reaction MoCp2Cl2(g) + 5/4 (CH3)2NNH2(g) → Mo(s) + 7/4 CpH(g) + 5/4 CH3NCH2(g) + 5/4 HCN(g) + 2 HCl(g) by r2SCAN+rVV10//rev-vdW-DF2 (remark: this method missed its lab check, putting depositions too far uphill) -> ΔE_rxn (electronic) 3.83 eV, ΔG at 200 °C with each gas at 1 bar 0.19 eV, ΔG at 300 °C with each gas at 1 bar -0.46 eV, ΔG at 400 °C with each gas at 1 bar -1.10 eV
reaction Ir(EtCp)(cod)(g) + 1/2 CH3OH(g) → Ir(s) + cod(g) + EtCpH(g) + 1/2 HCHO(g), EtCpH: 1-ethylcyclopentadiene, cod: 1,5-cyclooctadiene by r2SCAN+rVV10//rev-vdW-DF2 (remark: this method missed its lab check, putting depositions too far uphill) -> ΔE_rxn (electronic) 0.62 eV, ΔG at 200 °C with each gas at 1 bar -0.44 eV, ΔG at 300 °C with each gas at 1 bar -0.64 eV, ΔG at 400 °C with each gas at 1 bar -0.85 eV
overall reaction W(CO)6 (g) + 3O2 (g) → W (s) + 6CO2 (g) by RPBE//rev-vdW-DF2 (remark: this method missed its lab check, putting depositions too far uphill) -> ΔE_rxn (electronic) -13.95 eV, ΔG at 200 °C with each gas at 1 bar -14.63 eV, ΔG at 300 °C with each gas at 1 bar -14.80 eV, ΔG at 400 °C with each gas at 1 bar -14.97 eV
reaction Co(Me-amd)2(g) + 2 SiH3N(CH3)2(g) → CoSi2(s) + 2 CH3CHNCH3(g) + 2 CH3NCH2(g) + 2 HCN(g) + 5 H2(g), Me-amd: N,N'-dimethylacetamidinate by RPBE//rev-vdW-DF2 (remark: this method missed its lab check, putting depositions too far uphill) -> ΔE_rxn (electronic) 2.89 eV, ΔG at 200 °C with each gas at 1 bar -3.02 eV, ΔG at 300 °C with each gas at 1 bar -4.05 eV, ΔG at 400 °C with each gas at 1 bar -5.09 eV
reaction Ru(Me-amd)2(CO)2(g) + Al(C2H5)3(g) → RuAl(s) + 5 C2H4(g) + 4 HCN(g) + 2 CO(g) + 9/2 H2(g), Me-amd: N,N'-dimethylacetamidinate by rev-vdW-DF2 (remark: this method missed its lab check, putting depositions too far uphill) -> ΔE_rxn (electronic) 11.31 eV, ΔG at 200 °C with each gas at 1 bar 0.66 eV, ΔG at 300 °C with each gas at 1 bar -1.21 eV, ΔG at 400 °C with each gas at 1 bar -3.08 eV
reaction 1/2 [Cu(iPr-amd)]2(g) + 1/4 O2(g) → Cu(s) + CH3CH(CH3)NC(CH3)NC(CH3)CH3(g) + 1/2 H2O(g), iPr-amd: N,N'-diisopropylacetamidinate by rev-vdW-DF2 (remark: this method missed its lab check, putting depositions too far uphill) -> ΔE_rxn (electronic) -0.70 eV, ΔG at 200 °C with each gas at 1 bar -1.52 eV, ΔG at 300 °C with each gas at 1 bar -1.67 eV, ΔG at 400 °C with each gas at 1 bar -1.83 eV
reaction Rh(EtCp)(chd)(g) + 9/2 CH3OH(g) → Rh(s) + 13/2 C2H4(g) + 9/2 HCHO(g), chd: 1,3-cyclohexadiene by optB88-vdW//rev-vdW-DF2 (remark: this method missed its lab check, putting depositions too far uphill) -> ΔE_rxn (electronic) 6.34 eV, ΔG at 200 °C with each gas at 1 bar 1.19 eV, ΔG at 300 °C with each gas at 1 bar 0.28 eV, ΔG at 400 °C with each gas at 1 bar -0.62 eV
reaction Ni(tmeda)Cl2(g) + 6 [AlH(CH3)2]2(g) → NiAl3(s) + 7 Al(CH3)3(g) + 2 Al(CH3)2Cl(g) + CH3N(CH3)CH2CH2NCH2(g) + 13/2 H2(g), tmeda: tetramethylethylenediamine by rev-vdW-DF2 (remark: this method missed its lab check, putting depositions too far uphill) -> ΔE_rxn (electronic) 1.57 eV, ΔG at 200 °C with each gas at 1 bar -6.07 eV, ΔG at 300 °C with each gas at 1 bar -7.50 eV, ΔG at 400 °C with each gas at 1 bar -8.93 eV
reaction TiI4(g) + 4 SiH2Cl2(g) → TiSi2(s) + SiCl2(g) + SiI2(g) + 6 HCl(g) + 2 HI(g) by optB88-vdW//rev-vdW-DF2 (remark: this method missed its lab check, putting depositions too far uphill) -> ΔE_rxn (electronic) 9.26 eV, ΔG at 200 °C with each gas at 1 bar 5.86 eV, ΔG at 300 °C with each gas at 1 bar 5.22 eV, ΔG at 400 °C with each gas at 1 bar 4.57 eV
reaction Ni(tmeda)Cl2(g) + H2O2(g) → Ni(s) + tmeda(g) + O2(g) + 2 HCl(g), tmeda: tetramethylethylenediamine by rev-vdW-DF2 (remark: this method missed its lab check, putting depositions too far uphill) -> ΔE_rxn (electronic) 2.06 eV, ΔG at 200 °C with each gas at 1 bar 0.27 eV, ΔG at 300 °C with each gas at 1 bar -0.04 eV, ΔG at 400 °C with each gas at 1 bar -0.34 eV
the reaction Co(iPr-amd)2(g) + 24 H2O(g) → Co(s) + 12 CO2(g) + 4 HCN(g) + 39 H2(g), iPr-amd: N,N'-diisopropylacetamidinate by rev-vdW-DF2 (remark: this method missed its lab check, putting depositions too far uphill) -> ΔE_rxn (electronic) 21.38 eV, ΔG at 200 °C with each gas at 1 bar -3.14 eV, ΔG at 300 °C with each gas at 1 bar -6.67 eV, ΔG at 400 °C with each gas at 1 bar -10.31 eV
reaction Ru(acac)2(CO)2(g) → Ru(s) + 6 CH2CO(g) + H2(g), acac: acetylacetonate by optB88-vdW//rev-vdW-DF2 (remark: this method missed its lab check, putting depositions too far uphill) -> ΔE_rxn (electronic) 8.90 eV, ΔG at 200 °C with each gas at 1 bar 3.34 eV, ΔG at 300 °C with each gas at 1 bar 2.35 eV, ΔG at 400 °C with each gas at 1 bar 1.37 eV